First-principles data

crystal  space group  case  experiment  theory  remark  result
NiTiCl$_{6}$  R3, #146  -  -  PBE+D3(BJ)  -  total magnetic moment per atom 0.25 μB/atom
BiSbSTe$_{2}$  R3m, #160  isolated sheet, 3-layer  -  HSE06  -  calculated E$_{g}$ 0.17 eV
Hg$_{3}$Li  P6$_{3}$/mmc, #194  (0001) surface, 9.6 Å thick film  -  r2SCAN  doubtful: it includes the strain energy of another functional's geometry  surface formation energy 0.52 J m-2
Ti$_{4}$MoW$_{3}$C$_{4}$N$_{4}$  P3m1, #156  -  -  MACE-MPA-0 (machine-learned potential)  -  volume per atom 10.1 Å³/atom
AlBP$_{2}$  C2/m, #12  -  -  r2SCAN  -  formation energy -0.27 eV atom⁻¹
Ga$_{2}$CS  R3m, #160  Ga$_\text{i}^{0}$, 28-atom supercell  -  PBEsol  -  largest displacement of a host atom 0.243 Å
H$_{12}$CrN$_{4}$Cl$_{2}$I  C2/m, #12  -  -  AM05  -  largest local magnetic moment (spin contribution) 2.464 μB
1T-HfS2  P-3m1  sheet, 1 layer  -  LDA  -  cleavage energy 0.20 J m-2
Sn3Si  P-4m2  -  -  PET-OMat-S (machine-learned potential)  -  bulk elastic modulus 41 GPa
VTiSi$_{2}$  Cmmm, #65  (010) surface, 6.3 Å thick film  -  PBEsol  -  total magnetic moment per atom 0.12 μB/atom
delafossite LaCuO2  R-3m  (11-20) surface, 3.9 Å film  -  r2SCAN  -  electron affinity 1.51 eV
antifluorite Li$_{2}$O  -  (111) surface, 10.6 Å thick film  -  PBEsol  -  ionization energy 3.97 eV
TeSe$_{5}$  C2, #5  -  -  r2SCAN+D3(BJ)  -  mean Te–neighbor distance (2 nearest neighbors) 2.596 Å; mean Se–neighbor distance (2 nearest neighbors) 2.434 Å
strontiofluorite (SrF$_{2}$)  -  (111) surface, 10.0 Å thick film  -  PBE0@PBE  -  calculated E$_{g}$ 9.19 eV
2H-SiC  P6$_{3}$mc, #186  B$_\text{C}$, biaxial ε$_{∥}$ = +1.5% on (0001), doping level 1/18  -  revTPSS  doubtful: it includes the strain energy of another functional's geometry  substitution energy 2.27 eV
ilmenite-type NaBiO$_{3}$  -  (11$\bar{2}$0) surface, 11.2 Å thick film  -  HSE06  -  ionization energy 8.16 eV
TlIn  Imma, #74  (110) surface, 11.3 Å thick film  -  PW91  -  E$_{vac}$ − E$_{F}$ 3.46 eV
Al3InPAs3  Pm  Pb substituting for Al (next to 4 As), 1 in 12  -  r2SCAN+rVV10  -  calculated largest energy gap near the Fermi level 0.858 eV; calculated highest occupied to lowest unoccupied eigenvalue gap 0.000 eV
ferroelectric orthorhombic ZrO$_{2}$  -  (100) surface, 10.5 Å thick film  ZrO2 (phase not stated): electron affinity = 2.5 eV  r2SCAN  -  electron affinity 3.59 eV
Rb$_{2}$CdI$_{2}$Cl$_{2}$  I4/mmm, #139  -  -  PET-MAD-S 1.6 (machine-learned potential)  -  bulk elastic modulus 17 GPa
Mg$_{2}$ZnO$_{3}$  Immm, #71  V$_\text{Zn}^{0}$, 30-atom supercell  -  HSE06  -  calculated largest energy gap near the Fermi level 4.095 eV; calculated highest occupied to lowest unoccupied eigenvalue gap 0.213 eV; total spin moment per cell 1.996 μB; largest local magnetic moment (spin contribution) 0.322 μB
Ga$_{2}$AlAs$_{3}$  Imm2, #44  (010) surface, 18.1 Å thick film  -  MS2  -  electron affinity 4.23 eV
Al2In6Sb7As  Cm  -  -  PBEsol  -  mass density 5.364 g/cm^3; mean NN distance 2.683 Å; unit-cell edge length a 12.72 Å; b-axis length 9.019 Å; c 11.02 Å; angle between the a and c axes of the conventional cell 125.1 degrees
alpha-MoO3  Pnma  sheet, 2 layers  MoO3 (Pnma): ionisation energy = 9.5 eV  vdW-DF2  -  ionization energy 8.59 eV